PET-MAD-S 1.6 (machine-learned potential) gives AlCl2F2Rb in P4/mmm a bulk modulus B_0 of 56 GPa.
PBEsol predicts that BaGe2Sr in Pmc21 has a bulk modulus B_0 of 39 GPa.
rVV10 gives HfZr2S3Se3 in R3 a bulk modulus B_0 of 37 GPa.
PET-MAD-S 1.6 (machine-learned potential) predicts that L12 TaIr3 in Pm-3m has a bulk modulus B_0 of 273 GPa.
r2SCAN gives Fe5Rh3 in Im-3m a bulk modulus B_0 of 213 GPa.
MACE-MPA-0 (machine-learned potential) gives Ni5Rh6 in P-1 a bulk modulus B_0 of 230 GPa.
LDA predicts that Mn4FeRu3Ni4Ga4 in P-43m has a bulk modulus B_0 of 228 GPa.
HSE06 gives CoPSe in Pbca a bulk modulus B_0 of 137 GPa.
PET-MAD-S 1.6 (machine-learned potential) gives Sc6As2SeS in Pm a bulk modulus B_0 of 75 GPa.
SevenNet-0 (machine-learned potential) predicts that Pd3AuBi6Sb2 in R-3 has a bulk modulus B_0 of 68 GPa.
PBEsol predicts that Cu3NiTe4 in P-43m has a bulk modulus B_0 of 33 GPa.
HSE06 predicts that C2CaCoFe in I-4m2 has a bulk modulus B_0 of 147 GPa.